Pnma TiSi (210)/Pnma Ca₂Sn (100) interface by r2SCAN+rVV10 (remark: this method failed a lab check: work of separation) -> work of interfacial separation 1.29 J/m^2
R-3c Al₂O₃ (11-23)/I4/mmm Ba₄Sb₂O (001) interface by r2SCAN+rVV10 -> work of interfacial separation 1.32 J/m^2, shortest distance across the interface 2.55 Å, potential step due to the interface dipole 0.36 eV
V3Si on Si(110), with segregated Sc by r2SCAN with HSE06 band edges (remark: this method failed its lab check) -> E_c − E_F at the interface 0.34 eV, E_F − E_v at the interface 0.77 eV
Fm-3m TbTe (100)/P6₃/mmc V₂GaC (10-10) interface by r2SCAN+rVV10 -> work of interfacial separation 1.14 J/m^2, shortest distance across the interface 2.38 Å, contact potential V_c -0.97 eV
amorphous Ba0.6Y0.4O1.2 on SiGe3 by dielectric-dependent PBE0 (remark: a learned potential made the glass; this method failed its lab check) -> calculated electronic band gap of the insulating layer 4.424 eV
Pm-3m HfRu(110) on R-3 CaSnO3(10-14) by r2SCAN+rVV10 (remark: this method failed a lab check: work of separation) -> work of interfacial separation 2.95 J/m^2
Pnma SrCaGe (100)/R-3c Ga₂O₃ (10-11) heterojunction by r2SCAN+rVV10 with HSE06 band edges -> ΔE_v (SrCaGe relative to Ga₂O₃) 3.92 eV, ΔE_c (SrCaGe relative to Ga₂O₃) 0.14 eV
R-3 La₄Ti₃O₁₂ (0001)/P6₃/mmc InGaO₃ (0001) interface by r2SCAN+rVV10 -> work of interfacial separation 0.92 J/m^2, shortest distance across the interface 1.93 Å, potential step due to the interface dipole -1.18 eV
Lu₃Si₅/AlGaN₂ (0001) Schottky junction by r2SCAN with HSE06 band edges (remark: this method failed its lab check) -> E_c − E_F at the interface 1.78 eV, E_F − E_v at the interface 2.41 eV
YₓBi₁₋ₓInO₃ (x = 0.5)/BaₓSr₁₋ₓTiO₃ (x = 0.5) interface, coherently strained to (001)-oriented Ba₀.₅Sr₀.₅TiO₃ by a dielectric-dependent hybrid + SOC (remark: this method failed a lab check: barrier for electrons) -> ΔE_c (Ba₀.₅Sr₀.₅TiO₃ relative to Y₀.₅Bi₀.₅InO₃) -1.476 eV
Ni in place of Pt at the interface of PtSi(001) on Si(001), 0.84×10¹⁴ per cm² by r²SCAN (remark: another sort of site lies lower; an idealized interface; this method failed its lab check) -> segregation energy E_seg from the PtSi interior 0.01 eV
Pm-3m TbHg (100)/Fd-3m Ge (100) interface by r2SCAN+rVV10 -> shortest distance across the interface 2.74 Å, potential step due to the interface dipole -1.19 eV
amorphous Si0.9La0.1O1.19N0.51 on GaN by dielectric-dependent PBE0 (remark: a learned potential made the glass) -> calculated electronic band gap of the insulating layer 6.538 eV
Fm-3m RbI(110) on P4mm PbTiO3(210) by r2SCAN+rVV10 with HSE06 band edges -> ΔE_v (RbI relative to PbTiO₃) -0.10 eV, ΔE_c (RbI relative to PbTiO₃) 1.64 eV
F-43m CdSe (110)/F-43m CdS (110) heterojunction by r2SCAN+rVV10 -> ΔE_v (CdSe relative to CdS) 0.53 eV
Fm-3m YSe (100)/P6₃/mmc LiO (10-12) interface by r2SCAN+rVV10 -> shortest distance across the interface 2.04 Å, potential step due to the interface dipole 0.24 eV
VPd₂/6H-SiC (0001) Schottky junction by r²SCAN -> areal energy density of the interface 1.22 J/m^2
F-43m GaSb (110)/P2₁2₁2₁ GeF₂ (011) heterojunction by r2SCAN+rVV10 with HSE06 band edges -> ΔE_v (GaSb relative to GeF₂) 2.69 eV, ΔE_c (GaSb relative to GeF₂) -1.84 eV
GaN/In₀.₀₆₂₅Al₀.₆₈₇₅Ga₀.₂₅N interface, coherently strained to (0001)-oriented GaN by HSE06 + SOC (remark: this method failed a lab check: barrier for holes) -> ΔE_v (GaN relative to In₀.₀₆₂₅Al₀.₆₈₇₅Ga₀.₂₅N) 0.380 eV
vertical WSSe/MoS₂ heterostructure of monolayers by r2SCAN+rVV10 with HSE06 band edges (remark: this method failed a lab check: barrier for holes) -> ΔE_v (MoS₂ relative to WSSe) -0.980 eV
VSe₂ homobilayer by r2SCAN+rVV10 (remark: this method failed a lab check: work of separation) -> interlayer separation energy 0.352 J/m^2
ThH2-type Pt₂Si (112) covered by TiN (001) by r2SCAN+rVV10 -> work of separation (WoS) 1.92 J/m^2, work of adhesion (capped at twice the metal surface energy) 1.92 J/m^2, contact angle 85 deg, interfacial distance 2.59 Å
Fm-3m PaN (110)/Pnma LaLuO₃ (001) interface by r2SCAN+rVV10 -> shortest distance across the interface 2.15 Å, potential step due to the interface dipole 1.01 eV
La_Si substitutional defect at the Si(001)-SiO₂ interface, rough-interface model, 1.69·10¹⁴ at./cm² by r²SCAN (remark: energies inside the insulator are largely the cost of charging the slab; a lone dopant may differ; an idealized interface; this method failed its lab check) -> dopant energy on the O sublattice deep inside SiO₂, relative to the primary interface site 3.90 eV